[GGA-PBE] PtNi2 (Immm): density of states within about 0.2 eV of the Fermi level = 1.514 states/eV per atom, mean Fermi velocity = 2.675 10⁵ m/s, spin polarisation near the Fermi level = -73.85 %, largest spin moment on one atom = 0.759 μB
[r2SCAN+rVV10] Nb2ZrMoO8 (Pmm2), +3% uniaxial strain along [010]: calculated band gap = 0.00 eV
[rev-vdW-DF2] ordered ReSe0.5Te1.5 (P3m1): density of states within about 0.2 eV of the Fermi level = 0.939 states/eV per atom, spin polarisation near the Fermi level = 11.90 %, largest spin moment on one atom = 0.520 μB
[DFT-LDA] ordered Y3Sc0.5In0.5N4 (C2/m): shortest distance from N to its first shell of neighbours = 2.295 Å, longest distance from N to its first shell of neighbours = 2.413 Å
[GGA-PBE] AlNb2C MAX phase, (11-20) in-plane biaxial strain of -2%: density of states within about 0.2 eV of the Fermi level = 0.380 states/eV per atom
[MACE-MPA-0 (machine-learned potential)] titania(B): energy relative to the Pbca structure = -19.91 meV/atom
[DFT-LDA] HgPbS2 (R-3m), external pressure of 4 GPa: lattice constant a = 3.942 Å, lattice constant c = 18.82 Å, density = 9.283 g/cm³, mean distance to the nearest neighbour = 2.728 Å, shortest distance from Pb to its first shell of neighbours = 2.843 Å, longest distance from Pb to its first shell of neighbours = 2.843 Å
[GGA-PBE] Sn2Au3Co3 (Pmm2): density of states within about 0.2 eV of the Fermi level = 1.079 states/eV per atom, spin polarisation near the Fermi level = -60.98 %, largest spin moment on one atom = 1.435 μB
[r²SCAN] CaF2-type nickel disilicide: density of states within about 0.2 eV of the Fermi level = 0.271 states/eV per atom, mean Fermi velocity = 6.649 10⁵ m/s
[DFT-LDA] isoferroplatinum (Pt3Fe) (remark: not the ground state): lowest optical phonon at the zone centre (negative if imaginary) = 114.0 cm⁻¹
[SevenNet-l3i5 (machine-learned potential)] SnGeSi2O8 (Imm2) (remark: without LO-TO splitting): highest zone-center phonon frequency = 870 cm-1
[PET-OMat-S (machine-learned potential)] Mo3Ta2CN4 (P3m1): elastic constant C44 = 163.3 GPa, Poisson's ratio (Hill average) = 0.270, longitudinal speed of sound in a polycrystal = 7.226 km/s, transverse speed of sound in a polycrystal = 4.055 km/s, elastic Debye temperature = 612.4 K
[r²SCAN] ordered Sn0.5Si0.5O2 (Imm2) (remark: doubtful): formation energy = -2.20 eV/atom
[GGA-PBEsol] Pt4RuMoSi6 (Pm): formation energy = -0.69 eV/atom
[PET-MAD-S 1.6 (machine-learned potential)] ordered Hf0.5Ti0.5NbN2 (P2/m): formation energy = -1.56 eV/atom
[GGA-PBEsol] WHf (P4/mmm), lattice fixed to that of TiW: mean distance to the nearest neighbour = 2.643 Å, mean distance from the Hf site to its 12 nearest neighbours = 2.850 Å
[PET-OMat-S (machine-learned potential)] MoZrN2 (P-6): formation energy = -1.03 eV/atom
[PBE+U] V2WBa3O9 (P6_3/mmc): largest spin moment on one atom = 1.840 μB
[WC] Pt2Mo-type Ni2V, uniaxially strained by -2% along [100]: density of states within about 0.2 eV of the Fermi level = 0.824 states/eV per atom, mean Fermi velocity = 3.669 10⁵ m/s
[AM05] In2CaSi2 (P4mm), (001) in-plane biaxial strain of -1%: energy relative to the unstrained cell = 1.833 meV/atom, mean in-plane stress, positive in tension = -1.085 GPa
[MACE-MPA-0 (machine-learned potential)] zinc-blende AlAs (F-43m), -1% uniaxial strain along [111]: energy relative to the unstrained cell = 0.898 meV/atom, uniaxial stress, positive in tension = -1.227 GPa
[GGA-PBE] SnV2S6, sheet, on the lattice of SnPt2S6: net magnetic moment = 0.21 μB/atom
[PET-OMAD-S (machine-learned potential)] ordered InTe0.25Se0.25S0.5 (P3m1), P3m1 configuration, 0% heteroatomic pairs (remark: doubtful: it includes the strain energy of another functional's geometry): formation energy = -0.43 eV/atom
[AM05] Zr2BiKO6 (P4/mmm): calculated smallest direct gap = 2.607 eV